the rhombohedral Al4B6O15 (11-20) surface (space group #146) (B-terminated, with O beneath, from the bulk band edges) was studied in DFT-HSE06, where its electron affinity (EA) equals 2.04 eV.
Within DFT-HSE06, the complex formed by a F-on-O substitution and a Si-on-Hf substitution in ferroelectric orthorhombic HfO2 is found to have an Eb (positive means attraction) for (F_O-Si_Hf)^{•} from F_O^{•} + Si_Hf^{×} of 0.79 eV and an Eb (positive means attraction) for (F_O-Si_Hf)′ from F_O^{•} + Si_Hf′′ of 0.78 eV.
Within r²SCAN+rVV10 on a learned potential's paths, S migration by the vacancy mechanism in Ba4SnS5 (space group I4) (charge: -2, path: the easiest) is found to have a migration barrier of 1.04 eV.
A self-localized electron in monoclinic CFN2Y (space group #11) was studied in DFT-r2SCAN (remark: no self-trapped carrier was found), where its polaron self-trapping energy equals 0.00 eV.